Simulation summary

| crystal | space group | case | theory | remark | result |
|---|---|---|---|---|---|
| TiNbMo4 | Cmmm | (100) surface, 8.9 Å film | HSE06 | - | average DOS within approximately ±0.2 eV of the Fermi level 0.678 states/eV per atom |
| monoclinic Hf<sub>3</sub>S<sub>4</sub>Te<sub>2</sub> | C2/m | nanosheet, 1 ML | r2SCAN+SOC | - | average DOS within approximately ±0.2 eV of the Fermi level 0.140 states/eV per atom |
| tetragonal MgYAu<sub>2</sub> | P4/mmm | - | WC | doubtful | average DOS within approximately ±0.2 eV of the Fermi level 0.523 states/eV per atom; average v<sub>F</sub> 6.251 10⁵ m/s |
| tetragonal Cu<sub>8</sub>Si | I4/mmm | - | HSE12 | - | average DOS within approximately ±0.2 eV of the Fermi level 0.197 states/eV per atom |